{"compound": "a 3-atom Zn cluster on Ti(0001)", "system": "lowest flat-lying form", "method": "GGA-PBEsol", "remark": "the program warned about an electronic state; the slab's magnetism may be an artefact", "shortest Zn-Zn distance in the cluster [Å]": 2.72, "minimum distance to surface Ti atoms [Å]": 2.51, "sum of the Hirshfeld spin moments of the cluster atoms [Bohr magnetons]": 0.0, "adhesion energy relative to the free cluster frozen in its supported geometry (positive = bound) [eV]": 5.50}